Calculated properties

Task: estimate the r²SCAN+SOC result for the (10-10) facet of Zr3Ti3SiAs2 in P-62m (17.9 Å thick layer) (remark: doubtful: it includes the strain energy of another functional's geometry).
Answer: specific surface energy 1.96 J/m^2

Task: estimate the rigid-ion Morse (force field) result for Al2Si2O7 in P21/c (remark: without LO-TO splitting).
Answer: highest-frequency Γ mode without LO–TO splitting 1087 cm⁻¹

Q: What does r²SCAN+SOC give for a vanadium-for-titanium substitution (site 4 of 4) in HfTi7N8 in C2/m (1/21 substitution)?
A: The average DOS within approximately ±0.4 eV of the Fermi level is 0.424 states/eV per atom.

Q: What does optB88-vdW give for a zinc-for-gallium substitution (Zn_Ga) in MgZrGa2 in P4/mmm (1/16 substitution) (remark: doubtful: it includes the strain energy of another functional's geometry)?
A: The substitution energy E_sub is 0.09 eV.

Q: What does HSE give for a 2D sheet of La2SeSTe4 (remark: doubtful)?
A: The vacuum work function is 4.96 eV.

Q: What does MACE-MPA-0 (machine-learned potential) give for a bromine-for-selenium substitution (Br_Se) in Y8BiTe4Se3 in R-3m (1/6 substitution)?
A: The substitution energy E_sub is 1.61 eV.

Q: What does GGA-PBEsol give for a silver-for-titanium substitution (Ag_Ti) in HfTiB4 in I-4m2 (1/9 substitution) (remark: doubtful)?
A: The substitution energy E_sub is 6.57 eV.

Q: What does r²SCAN+SOC give for a niobium-for-copper substitution (Nb_Cu) in CaCuO2 in P4/mmm (1/8 substitution)?
A: The average DOS within approximately ±0.4 eV of the Fermi level is 0.191 states/eV per atom.

Q: What does r²SCAN+rVV10 give for a molybdenum-for-tin substitution (Mo_Sn) in Sr2SnO4 in P42/ncm (1/4 substitution) (remark: doubtful: differences from other cells or methods may come from unequal k-meshes, smearings or other settings)?
A: The maximum local spin moment is 1.195 μB.

Q: What does GGA-PBEsol give for the (001) surface of FeGeO3 clinopyroxene in C2/c (10.0 Å film)?
A: The specific surface energy is 1.08 J/m^2.

Q: What does EAM (force field) give for PtNiAl2 in Fm-3m (remark: without LO-TO splitting)?
A: The highest-frequency Γ mode without LO–TO splitting is 258 cm⁻¹.

Q: What does r²SCAN give for a cadmium-for-lithium substitution (Cd_Li) in Li2O in Fm-3m (with 6.25% cadmium)?
A: The total magnetic moment per cell is 0.969 μB and the maximum local spin moment is 0.099 μB.

Task: estimate the HSE result for PbS2 in Pa-3.
Answer: calculated direct band gap 1.892 eV

Q: What does HSE give for the (100) surface of Ti2W2CN in I-4m2 (4.2 Å film)?
A: The vacuum work function is 3.92 eV.

Task: estimate the HSE result for TiVMo2Pd2 in Imma.
Answer: calculated band gap 0.00 eV

Q: What does GGA-PBEsol give for the (100) surface of Ir8Rh in I4/mmm (4.1 Å film)?
A: The specific surface energy is 3.37 J/m^2.

Q: What does optPBE-vdW give for the (1 0 0) facet of AgSbS2 in Pnma (12.4 Å thick layer)?
A: The electron affinity (EA) is 5.03 eV.

Task: estimate the GGA-PBEsol result for Hg3Zn2Te5 in R3m (remark: without LO-TO splitting).
Answer: highest-frequency Γ mode without LO–TO splitting 184 cm⁻¹

Task: estimate the GGA-PBEsol result for Ru4IrNi2 in P3m1.
Answer: average DOS within approximately ±0.4 eV of the Fermi level 1.147 states/eV per atom, Hill-averaged shear modulus GH 144.5 GPa, Hill-averaged Young's modulus 375.9 GPa, C11 543.5 GPa, C12 215.2 GPa and C13 187.5 GPa

Task: estimate the r²SCAN result for the (1 1 0) facet of Ba4SiCl4 in C2/m (13.2 Å thick layer).
Answer: specific surface energy 0.48 J/m^2

Q: What does r²SCAN give for the (11-20) surface of InGa4P5 in R3m (5.9 Å film)?
A: The calculated band gap is 0.66 eV.

Task: estimate the HSE result for a neutral Zn-on-Cd antisite (site 1 of 3) in Cd6ZnS7 in I-4m2 (28-atom cell).
Answer: average outward movement of the atoms coordinating the defect site -0.157 angstrom and displacement d_max of the most displaced host atom 0.163 angstrom

Q: What does r²SCAN+D3(BJ) give for a 2D sheet of Sn3PtS8 in R-3m (layer number N = 1)?
A: The electron affinity (EA) is 4.98 eV.

Q: What does HSE give for Mg2Zn5CdSe8 in P1 (close pair)?
A: The calculated largest gap near EF is 2.463 eV, the calculated energy gap between occupied and unoccupied states is 2.463 eV and the pair interaction energy (negative = attractive) is -0.050 eV.